DFT results

With r²SCAN, we obtain for the (11-20) face of F6ReZn in R-3, #148 (d_slab = 12.9 Å) a largest single-site spin moment (m_max) of 1.772 μB. With WC, we obtain for a (11-20)-oriented slab of F3Ni (~10 Å thick) a largest single-site spin moment (m_max) of 0.983 μB. Calculations on Pb substituting for Ag (site 1 of 3) in Ag6TaNbTe8 in P-4m2 (1 in 12) with r²SCAN yield a largest single-site spin moment (m_max) of 0.444 μB. Calculations on Ba2CoB2O6 in C2/m with HISS (remark: not the ground state) yield a largest single-site spin moment (m_max) of 2.742 μB. With TM, we obtain for TlMo2O2Cl7 in P-1 a largest single-site spin moment (m_max) of 0.817 μB. With mTASK, we obtain for strontium incorporated on the rubidium sublattice in Ag2HfRb2S4 in C222, #21 (1-in-8 replacement) a largest single-site spin moment (m_max) of 0.232 μB. With r²SCAN, we obtain for TlMnAlF6 in P312 a largest single-site spin moment (m_max) of 4.435 μB. With HSE06, we obtain for CuMnS6Sn2 in Pm, #6 a largest single-site spin moment (m_max) of 4.330 μB. Calculations on the (110) surface of Cs2RbFeF6 in Fm-3m (6.5 Å film) with r²SCAN+rVV10 yield a largest single-site spin moment (m_max) of 4.125 μB. Calculations on CaCrF5 in C2/c, #15 with MS0 yield a largest single-site spin moment (m_max) of 2.819 μB. With r²SCAN+rVV10, we obtain for Li16Na15PbS16 in I4mm, #107 a largest single-site spin moment (m_max) of 0.312 μB. Calculations on the (001) face of Fe4NiPd4 in I4/mmm, #139 (d_slab = 3.6 Å) with HSE06 yield a largest single-site spin moment (m_max) of 3.487 μB. Calculations on EuB3O6 in C2/c with HSE06 yield a largest single-site spin moment (m_max) of 5.963 μB. With LDA, we obtain for niobium incorporated on the vanadium sublattice in F6HfV in Fm-3m, #225 (1-in-4 replacement) a largest single-site spin moment (m_max) of 2.519 μB. With PBEsol, we obtain for NiO4S in Cmcm, #63 (remark: not the ground state) a largest single-site spin moment (m_max) of 1.626 μB. In the lab, it shows an ordered moment of 2.1 μB (orthorhombic, for Ni, 4.2 K). With LDA, we obtain for a (100)-oriented slab of NbNi8 (~11 Å slab cut parallel to {110} of the cubic parent structure, with Cu occupying the outermost Ni sites) (remark: doubtful: the smearing may have much effect on the result) a largest single-site spin moment (m_max) of 0.002 μB. With r²SCAN, we obtain for ClOPu in P4/nmm, #129 a largest single-site spin moment (m_max) of 4.401 μB. With HSE06, we obtain for Br6Cs2Mn in Fm-3m, #225 a largest single-site spin moment (m_max) of 3.596 μB. Calculations on the (010) face of CsSSe2V in P-1, #2 (d_slab = 19.7 Å) with HSE06 yield a largest single-site spin moment (m_max) of 1.530 μB. With HISS, we obtain for CoCuNiSi in F-43m, #216 (remark: doubtful) a largest single-site spin moment (m_max) of 1.757 μB. With HSE06, we obtain for the (100) face of CoGe2RuY in I-4m2, #119 (d_slab = 4.0 Å) (remark: doubtful) a largest single-site spin moment (m_max) of 1.837 μB. Calculations on CaMo2O4 in Imma, #74 with LDA+U yield a largest single-site spin moment (m_max) of 1.430 μB. Calculations on K16BC15 in P2 with MS0 yield a largest single-site spin moment (m_max) of 0.309 μB. Calculations on the (110) surface of Rb2VF2Cl4 in C2/m (22.4 Å film) with LDA+U yield a largest single-site spin moment (m_max) of 1.015 μB.